Calculated properties

crystal	space group	case	method	remark	r²SCAN barrier height ΔE‡ for dissociating adsorbed N2 [eV]	activation barrier Ea for dissociative adsorption of N2(g) calculated with the r2SCAN functional [eV]	r2SCAN dissociative adsorption energy of N2 (adjacent fragments) [eV]
Sr4AuZn3	P4/mmm	(104) surface	r2SCAN meta-GGA	on (104), next to Sr and Zn	0.76	0.11	-2.16